Simulation summary

With r2SCAN+rVV10, we obtain for an F atom (bonded to Si of the surface) of reacted NF3 (split into F2N (on Si) and F (on Si)) on Si(111), with one H on each top Si atom (coverage 0.87 per nm²) (remark: other products may be lower) a bond length F-Si (to the surface) of 1.61 Å and a height above the adsorbate-free surface's top heavy atom of 1.5 Å.